DFT results

- Pm-3m RuAl(100) on Pm-3m BaZrO3(100): r2SCAN+rVV10 minimum atom–atom distance between film and substrate 2.14 angstrom, potential step due to the interface dipole 0.823 eV